DFT results

optB88-vdW run on MnP-type tungsten phosphide (Pnma), substitutional Ag on the W site, 1 out of 16 finished: electronic density of states near the Fermi level (within about 0.4 eV) = 0.475 states/eV per atom
r2SCAN run on Mn3Cr3Te8 (R-3m), substitutional S on the Te site (next to 3 Cr and 1 Mn), 1 out of 16 finished: electronic density of states near the Fermi level (within about 0.4 eV) = 0.230 states/eV per atom, spin polarization near EF = 99.57 %, net spin magnetization integrated over the cell = 46 Bohr magnetons, largest single-site spin moment (m_max) = 4.414 Bohr magnetons
r2SCAN+D3(BJ) run on Mo3S3SeTe2 (Cm), neutral Te on the S site (site 2 of 2), simulation box of 36 atoms finished: average outward movement of the atoms coordinating the defect site = 0.034 Å, greatest distance moved by any host atom = 0.098 Å
vdW-DF-C09 run on Hf2ZrIrAu2Al3 (Amm2), neutral Hf-on-Al antisite (site 2 of 2), 36-atom cell finished: electronic density of states near the Fermi level (within about 0.4 eV) = 0.525 states/eV per atom
MACE-MPA-0 (machine-learned potential) run on CaRu4Ge6 (I-42m) finished: arithmetic mean of the Voigt and Reuss shear moduli = 57.22 GPa, Hill-averaged Young's modulus = 149.1 GPa, elastic stiffness coefficient c11 = 196.7 GPa, elastic stiffness coefficient c12 = 61.68 GPa, elastic stiffness coefficient c13 = 102.7 GPa, elastic stiffness coefficient c33 = 221.4 GPa
HSE06 run on ZnFr2Te2 (C2/c), substitutional I on the Te site, 1 out of 12 (remark: doubtful: it includes the strain energy of another functional's geometry) finished: ΔE_sub = 1.00 eV
optB88-vdW run on (010)-oriented Ga2CaSr2Ge2 surface (Immm), film 6.9 angstroms in thickness (remark: doubtful) finished: electronic density of states near the Fermi level (within about 0.2 eV) = 0.607 states/eV per atom
SOGGA run on (100)-oriented BaLi2SiTe4 surface (I-42m), film 11.2 angstroms in thickness finished: calculated energy band gap = 1.24 eV
SOGGA run on (001)-oriented Pd2PtZr surface (Cmcm), film 9.2 angstroms in thickness finished: electronic density of states near the Fermi level (within about 0.2 eV) = 0.335 states/eV per atom
HSE06 run on (101)-oriented PdIr4Nb5 surface (P4/mmm), film 11.2 angstroms in thickness finished: vacuum work function = 4.01 eV
HSE06 run on In2Si2O7 (indium disilicate) (Fd-3m), substitutional Ge on the O site (4-fold site), 1 out of 28 finished: calculated widest band gap in the vicinity of the Fermi level = 2.075 eV, calculated HOMO-LUMO gap = 2.075 eV
LDA run on (100)-oriented Al2GaCu8 surface (P-1), film 10.6 angstroms in thickness finished: vacuum work function = 4.75 eV
PBEsol run on (001)-oriented Ni4Cr surface (I4/m), film 3.4 angstroms in thickness finished: electronic density of states near the Fermi level (within about 0.2 eV) = 1.590 states/eV per atom, spin polarization near EF = 47.14 %, largest single-site spin moment (m_max) = 2.887 Bohr magnetons
r2SCAN run on AgCl (silver chloride) (R3m), substitutional S on the Cl site (site 2 of 4), 1 out of 16 finished: ΔE_sub = 1.58 eV
LDA run on Hf5S8Se2 (P3m1), neutral Se vacancy (site 2 of 2), 45-atom cell, from the pure elements (remark: doubtful: it includes the strain energy of another functional's geometry) finished: defect formation energy = 3.22 eV
r2SCAN+rVV10 run on (10-10)-oriented Zn3CuNb2 surface (P63/mmc), film 13.0 angstroms in thickness finished: electronic density of states near the Fermi level (within about 0.2 eV) = 0.622 states/eV per atom
r2SCAN run on Fe4MnTi (F-43m) (remark: doubtful) finished: electronic density of states near the Fermi level (within about 0.4 eV) = 0.674 states/eV per atom, spin polarization near EF = -6.30 %, largest single-site spin moment (m_max) = 3.643 Bohr magnetons
HSEsol run on (110)-oriented Mg3CaSr2 surface (P4/mmm), film 8.6 angstroms in thickness (remark: doubtful: it includes the strain energy of another functional's geometry) finished: γ_surf = 0.56 J/m²
PBEsol run on Sc2TiVO6 (R3), neutral Sc vacancy (site 2 of 2), 40-atom cell, from the pure elements (remark: not the ground state) finished: defect formation energy = 4.36 eV
r2SCAN run on BaAu2SiS3Se (P1) finished: calculated widest band gap in the vicinity of the Fermi level = 1.317 eV, calculated HOMO-LUMO gap = 1.317 eV
MGGAC run on (001)-oriented Au4Pd3Sc2 surface (C2/m), film 8.0 angstroms in thickness finished: vacuum work function = 4.69 eV
HSE06 run on LaPtSi2 (Cmcm) finished: calculated energy band gap = 0.00 eV
LDA run on NiPtRhW (I-4m2) finished: electronic density of states near the Fermi level (within about 0.4 eV) = 0.754 states/eV per atom
LDA run on CdCa2SbBr3 (P4/mmm) finished: electronic density of states near the Fermi level (within about 0.4 eV) = 0.163 states/eV per atom